Computed values

Compound; Space group; Case; Method; Remark; Result
h-BN; #194; nearest-neighbor V_B–V_N pair, at the measured lattice, charge -1, spin 1/2, about C2v symmetry, nucleus: B with 3 N at 1.43 to 1.45 Å, 3.78 Å from the atom with the most spin, mean of 2 alike; r²SCAN on HSE06 geometries; in a test radical the isotropic part was over 25% off the all-electron value; "isotropic ¹¹B hyperfine coupling a 2.11 MHz; axial ¹¹B hyperfine coupling b (A∥ = a + 2b) 0.54 MHz"
α-quartz SiO2; P3221; B on Si's site next to Ge on Si's site, charge 0, spin 1/2, about C1 symmetry, nucleus: B with 3 O at 1.37 Å, part of the defect, 2.31 Å from the atom with the most spin; HSE06 hybrid DFT; in a test radical the isotropic part was over 25% off the all-electron value; "isotropic ¹¹B hyperfine coupling a -0.45 MHz; axial ¹¹B hyperfine coupling b (A∥ = a + 2b) 1.49 MHz"
diamond cubic Si; #227; nearest-neighbor B_Si–Pt_Si pair, charge 0, spin 1/2, about C3v symmetry, nucleus: B with 3 Si at 2.06 to 2.07 Å and 1 Pt at 2.16 Å, part of the defect and with the most spin; DD-PBE0 on HSE06 geometries; -; "isotropic ¹¹B hyperfine coupling a 16.9 MHz; axial ¹¹B hyperfine coupling b (A∥ = a + 2b) 14.1 MHz; quadrupole coupling eQVzz/h of ¹¹B 0.20 MHz; net spin on the atom (in its Voronoi cell) 0.231 electrons"
B1 MgO; -; B_Mg center, charge 0, spin 1/2, about C3v symmetry, nucleus: B with 3 O at 1.53 Å and 3 Mg at 2.53 Å, part of the defect and with the most spin; r²SCAN on HSE06 geometries; in a test radical the isotropic part was over 25% off the all-electron value; "isotropic ¹¹B hyperfine coupling a 711 MHz; axial ¹¹B hyperfine coupling b (A∥ = a + 2b) 38.2 MHz"
4H-SiC; #186; nearest-neighbor B_Si–O_C pair, 4H polytype, charge 0, spin 1/2, on the hexagonal site of C and the quasi-cubic site of Si, about Cs symmetry, nucleus: B with 3 C at 1.65 Å, part of the defect and with the most spin; DD-PBE0 on HSE06 geometries; -; "isotropic ¹¹B hyperfine coupling a 31.3 MHz; axial ¹¹B hyperfine coupling b (A∥ = a + 2b) 16.6 MHz; quadrupole coupling eQVzz/h of ¹¹B 2.51 MHz; net spin on the atom (in its Voronoi cell) 0.252 electrons"
cubic diamond (C); -; nearest-neighbor B_C–V_C pair, charge -1, spin 1, about C3v symmetry, nucleus: B with 3 C at 1.57 Å, part of the defect, 2.58 Å from the atom with the most spin; DD-PBE0 on HSE06 geometries; -; "isotropic ¹¹B hyperfine coupling a -11.0 MHz; axial ¹¹B hyperfine coupling b (A∥ = a + 2b) -1.76 MHz; quadrupole coupling eQVzz/h of ¹¹B 4.21 MHz; net spin on the atom (in its Voronoi cell) -0.066 electrons"
zinc-blende SiGe; F-43m; B on Ge's site next to a vacancy of Si, an ordered alloy, charge 0, spin 1/2, about Cs symmetry, nucleus: B with 3 Si at 2.03 Å, part of the defect, 4.38 Å from the atom with the most spin; HSE06 hybrid DFT; in a test radical the isotropic part was over 25% off the all-electron value; "isotropic ¹¹B hyperfine coupling a 0.04 MHz; axial ¹¹B hyperfine coupling b (A∥ = a + 2b) 0.49 MHz"
Si2N2O; Cmc21; B on Si's site next to a vacancy of O, charge 0, spin 1/2, about C1 symmetry, nucleus: B with 3 N at 1.47 to 1.48 Å, part of the defect, 3.75 Å from the atom with the most spin; DD-PBE0 on HSE06 geometries; -; "isotropic ¹¹B hyperfine coupling a -0.33 MHz; axial ¹¹B hyperfine coupling b (A∥ = a + 2b) 0.68 MHz; quadrupole coupling eQVzz/h of ¹¹B 3.40 MHz; net spin on the atom (in its Voronoi cell) 0.023 electrons"
wurtzite GaN; P63mc; B on Ga's site next to a vacancy of Ga, charge 0, spin 3/2, about C1 symmetry, nucleus: B with 4 N at 1.60 to 1.66 Å, part of the defect, 1.6 Å from the atom with the most spin; HSE06 hybrid DFT; in a test radical the isotropic part was over 25% off the all-electron value; "isotropic ¹¹B hyperfine coupling a -7.58 MHz; axial ¹¹B hyperfine coupling b (A∥ = a + 2b) 0.95 MHz"
β-Si₃N₄; -; nearest-neighbor B_Si–C_N pair, charge -1, spin 1/2, on the N site with 3 Si at a mean 1.73 Å, about Cs symmetry, nucleus: B with 3 N at 1.62 Å and 1 C at 1.64 Å, part of the defect, 1.64 Å from the atom with the most spin; DD-PBE0 on HSE06 geometries; -; "isotropic ¹¹B hyperfine coupling a -24.7 MHz; axial ¹¹B hyperfine coupling b (A∥ = a + 2b) 1.45 MHz; quadrupole coupling eQVzz/h of ¹¹B -1.12 MHz; net spin on the atom (in its Voronoi cell) -0.003 electrons"
m-HfO₂; -; B_Hf center, charge +1, spin 1, about C1 symmetry, nucleus: B with 3 O at 1.36 to 1.40 Å and 1 Hf at 2.55 Å, part of the defect, 3.08 Å from the atom with the most spin; r²SCAN on HSE06 geometries; "a lower, rearranged state exists; in a test radical the isotropic part was over 25% off the all-electron value"; "isotropic ¹¹B hyperfine coupling a -0.23 MHz; axial ¹¹B hyperfine coupling b (A∥ = a + 2b) -0.29 MHz"
wurtzite AlN; -; nearest-neighbor B_Al–V_Al pair, charge -2, spin 1/2, about C1 symmetry, nucleus: B with 4 N at 1.59 to 1.68 Å, part of the defect, 1.59 Å from the atom with the most spin; r²SCAN on HSE06 geometries; in a test radical the isotropic part was over 25% off the all-electron value; "isotropic ¹¹B hyperfine coupling a -26.4 MHz; axial ¹¹B hyperfine coupling b (A∥ = a + 2b) 2.51 MHz"
α-quartz GeO₂; -; B_Ge center, charge 0, spin 1/2, about C1 symmetry, nucleus: B with 3 O at 1.37 to 1.38 Å, part of the defect, 2.53 Å from the atom with the most spin; PBEsol on HSE06 geometries; -; "isotropic ¹¹B hyperfine coupling a -0.84 MHz; axial ¹¹B hyperfine coupling b (A∥ = a + 2b) 1.07 MHz; quadrupole coupling eQVzz/h of ¹¹B 3.01 MHz; net spin on the atom (in its Voronoi cell) -0.002 electrons"